{"compound": "Sc6IrO12", "space_group": "R-3", "method": "r2SCAN, with HSE06's ε∞", "ε(0)": 24.3}
{"compound": "MgZn3O4", "space_group": "Cm", "method": "B3LYP", "ε∞": 3.49, "wavenumber of the lowest optical phonon at the Γ point [cm^-1]": 110, "maximum zone-center phonon frequency with LO-TO splitting [cm^-1]": 624}